Simulation summary

SiH₂I₂ adsorbed on Ge(100)-(2×1) with one OH and one H per dimer, all OH on the same side of the row, coverage 0.78 per nm², reacted: split into SiO2H3I (with H2O2 from the surface, unbound), H (on Ge) and I (on Ge), 1 Si-H and 1 I-Si bonds opened; HSE06-D3//r2SCAN+rVV10 (remark: not checked against measurements; other products may be lower); reactive adsorption energy E_ads vs. gas-phase adsorbate (more negative = stronger binding) -2.99 eV
NF₃ adsorbed on hydroxylated m-HfO₂(001), 7.6 bridging OH nm⁻², coverage 0.95 per nm², reacted: split into NO (with O from the surface, on O) and 3 × F (on Hf), 3 F-N bonds opened; r2SCAN+rVV10 (remark: not checked against measurements; other products may be lower); reactive adsorption energy E_ads vs. gas-phase adsorbate (more negative = stronger binding) -5.73 eV